DFT results

At the DFT (PBEsol) level, the (110) Cr5Ir surface (P4/mmm) (d_slab = 4.0 Å) (remark: doubtful) shows a work function φ of 4.90 eV.
According to r2SCAN meta-GGA, a (110) film of ZrPd2In (thickness ≈ 7 Å) has a work function φ of 4.21 eV.
At the r2SCAN meta-GGA level, the (100) surface of ScZr2Zn5 (I4/mmm) (6.6 Å film) shows a work function φ of 4.02 eV.
At the HSE06 hybrid DFT level, the (11-20) ScAuGa surface (P6_3/mmc) (d_slab = 8.8 Å) shows a work function φ of 4.39 eV.
At the r2SCAN+rVV10 level, the (110) V2MoCr surface (Fm-3m) (d_slab = 12.6 Å) shows a work function φ of 4.84 eV.
According to DFT-LDA, the (100) Nb2Co2In surface (P4/mbm) (d_slab = 3.5 Å) (remark: doubtful) has a work function φ of 4.42 eV.
At the vdW-DF3-opt2 level, a (101) film of Ti2Ni (~14 Å thick ({310} of the parent cubic lattice)) shows a work function φ of 3.44 eV.
According to DFT (PBEsol), the (110) Ta2MoMn surface (P4/mmm) (d_slab = 6.6 Å) has a work function φ of 4.70 eV.
According to HISS+SOC, the (010) PtPdTe2Se2 surface (Pc) (d_slab = 13.0 Å) has a work function φ of 4.55 eV.
At the r2SCAN+D3(BJ) level, a sheet of TaWS2Se2 (Cm) (1 layer) (remark: doubtful) shows a work function φ of 5.87 eV.
According to DFT (PBEsol), the (010) Fe3CoNi6 surface (P2_1/m) (d_slab = 8.0 Å) has a work function φ of 5.12 eV.
According to r2SCAN+SOC, the (010) Hf2ZrRhAu2Al3 surface (Amm2) (d_slab = 5.8 Å) has a work function φ of 3.57 eV.
At the r2SCAN+SOC level, the (110) ZrPdAg surface (I4mm) (d_slab = 9.8 Å) shows a work function φ of 4.21 eV.
According to DFT (PBEsol), the (110) surface of Ir4PtAl5 (P4/mmm) (6.2 Å film) has a work function φ of 5.05 eV.
At the HSE12 level, a (001) film of TbScGe (thickness ≈ 8 Å, Y substituted for the outermost Tb) shows a work function φ of 2.54 eV.
According to r2SCAN meta-GGA, the (100) surface of HfCo4As2 (P42/mnm) (10.4 Å film) (remark: doubtful) has a work function φ of 4.65 eV.
At the mBEEF level, the (010) PtSeTe surface (C2/m) (d_slab = 6.0 Å) shows a work function φ of 5.47 eV.
According to r2SCAN+SOC, the (11-20) ZrAuIn surface (P6_3mc) (d_slab = 9.1 Å) has a work function φ of 4.43 eV.
According to HSE06 hybrid DFT, the (110) IrNi3 surface (P4/mmm) (d_slab = 7.3 Å) (remark: doubtful: the cells may be in different spin or electronic states, so their differences needn't come from the stated change) has a work function φ of 4.63 eV.
According to DFT (PBEsol), the (101) YMnGe surface (P4/nmm) (d_slab = 10.3 Å) has a work function φ of 4.16 eV.
At the DFT (PBEsol) level, a (11-20) film of Ni3GeSi (approximately 8 Å thick, indexed in the ordered unit cell, with Pd on the outermost Ge sites) shows a work function φ of 5.07 eV.
At the r2SCAN meta-GGA level, the (001) surface of Pt3Ge2Si2 (C2/m) (14.9 Å film) shows a work function φ of 4.71 eV.
According to r2SCAN meta-GGA, the (100) La2Rh2In3 surface (C2/m) (d_slab = 14.1 Å) has a work function φ of 3.29 eV.
According to vdW-DF-cx, the (11-20) surface of SrLaIr2Ga2 (P-3m1) (6.4 Å film) has a work function φ of 2.95 eV.